Within r2SCAN+rVV10, Y4MnS7 (space group Cm) is found to have a net spin moment of 0.00 μ_B/atom.
Within HSE06, ordered Mg0.8Zn0.2O (space group I4/mmm) is found to have a net spin moment of 0.00 μ_B/atom.
BiZnO2F (space group P4mm) was studied in r2SCAN+rVV10, where its net spin moment equals 0.00 μ_B/atom.
NaLaMgTeO6 (space group P2_1) was studied in r2SCAN, where its net spin moment equals 0.00 μ_B/atom.
Ba13Au14Sb14 (space group P-3) was studied in r2SCAN, where its net spin moment equals 0.00 μ_B/atom.
CaPaSb2 (space group R-3m) was studied in r2SCAN (remark: the magnetic order is undecided), where its net spin moment equals 0.00 μ_B/atom.
Nb2VO6 (space group P4_2/mnm) was studied in r2SCAN, where its net spin moment equals 0.00 μ_B/atom.
KBa2HfTaO7 (space group P4/mmm) was studied in r2SCAN, where its net spin moment equals 0.00 μ_B/atom.